Simulation summary

| Formula | Symmetry | Case | Functional | Remark | Result | measured |
|---|---|---|---|---|---|---|
| Pt₃TeO₆ | R3, rhombohedral | - | CHGNet 0.3.0 (machine-learned potential) | doubtful: it relaxed to a cell whose proportions differ from the given one's by over 8% | average volume per atom 15 A^3/atom | - |
| SbFeO₃ | R3c, rhombohedral | - | PBEsol | doubtful | average electron effective mass 4.96 m₀ | - |
| chalcopyrite CuBSe₂ | I4̄2d, tetragonal | - | PBEsol | - | hole effective mass (harmonic mean over directions) 0.329 m₀ | - |
| GeBi2SeTe3 | Imm2 | - | AM05 | - | average volume per atom 32 A^3/atom | - |
| PdNi₃Si₂ | P3̄m1, trigonal | - | SevenNet-0 (machine-learned potential) | - | average volume per atom 12 A^3/atom | - |
| Cs2Pb2I3Br3 | Pmm2 | - | revPBE | - | hole effective mass (harmonic mean over directions) 0.145 m₀ | - |
| Li₂Pt₅Zn₅ | Cmm2, orthorhombic | (001) biaxial strain, ε = -0.5% | PBEsol | - | maximum distance from Pt to its first-shell neighbors 3.168 Å; out-of-plane strain normal to (001) 0.382 % | - |
| WTiS₄ | Imma, orthorhombic | 5 GPa | GFN1-xTB (tight binding) | - | mean density of states in a window of roughly ±0.4 eV centred on E_F 0.836 states/eV per atom | - |
| SnGeSi₂O₈ | Cmm2, orthorhombic | - | PBEsol | - | unit cell dimension a 6.133 Å; b-axis length 6.273 Å; c lattice constant 5.768 Å; density 5.620 g/cc; mean nearest-neighbour distance 1.816 Å; min. Si–1NN distance 1.768 Å | - |
| GdRuNiSi₂ | I4̄m2, tetragonal | - | SevenNet-l3i5 (machine-learned potential) | - | G_H 55.12 GPa; polycrystalline Young's modulus (Hill) 146.0 GPa; elastic tensor component C11 205.5 GPa; elastic tensor component C12 99.35 GPa; elastic tensor component C13 108.3 GPa; elastic tensor component C33 201.1 GPa | - |
| In4Te2SeS | Pm | - | PBE | - | average electron effective mass 0.24 m₀ | - |
| TaVN2 | P3m1 | - | PET-OMAD-S (machine-learned potential) | - | ΔH_f -0.9 eV atom⁻¹ | - |
| alpha-Ge₃N₄ | - | ε = +2% along [0001], all other strain components zero | PBE | - | uniaxial stress (tension positive) 5.880 GPa | - |
| delta-HfN | - | - | optB88-vdW | - | mean density of states in a window of roughly ±0.2 eV centred on E_F 0.313 states/eV per atom; average band velocity magnitude at E_F 10.64 10⁵ m/s | - |
| AuIn₂Sb₂ | C2/c, monoclinic | - | PBEsol | - | ΔH_f -0.1 eV atom⁻¹ | - |
| cubic Rb₃Bi | - | under uniaxial strain of -0.8% in the [110] direction | PET-OMAD-S (machine-learned potential) | - | E(ε) − E(0) -0.438 meV/atom; uniaxial stress (tension positive) 0.066 GPa | - |
| Fe₄N | Pm3̄m, cubic | - | PBE | - | mean density of states in a window of roughly ±0.2 eV centred on E_F 0.877 states/eV per atom; spin polarisation of the electronic states near the Fermi level -66.08 %; highest spin moment of any atom 2.943 μB | ordered moment = 2.98 μB (fcc, for Fe, 300 K, one of two Fe sublattices) |
| Li₄AgI₅ | I4/mmm, tetragonal | - | vdW-DF-cx | - | ΔH_f -1.5 eV atom⁻¹ | - |
| PtCu₂ | C2/m, monoclinic | - | PBE | - | unit cell dimension a 11.41 Å; b-axis length 2.724 Å; c lattice constant 5.316 Å; density 13.37 g/cc; mean nearest-neighbour distance 2.584 Å; lattice angle β of the conventional cell 104.3 ° | - |
| Ti4Fe2CN | P-3m1 | - | PBEsol | - | magnetic moment 0.2 Bohr magnetons per atom | - |
| Sb3GaPAs3 | Pmm2 | on the lattice of In3GaPAs3 | LDA | - | calculated band gap E_g 0.0 eV | - |
| B20 NiSi | - | - | PET-MAD-S 1.6 (machine-learned potential) | - | softest optical mode frequency at q = 0 (negative if unstable) 113.1 cm-1 | - |
| CdZnS2 | F-43m | - | r2SCAN | - | average volume per atom 22 A^3/atom | - |
| InB3N2P2 | P21/m | - | PBE+D3(BJ) | - | average volume per atom 14 A^3/atom | - |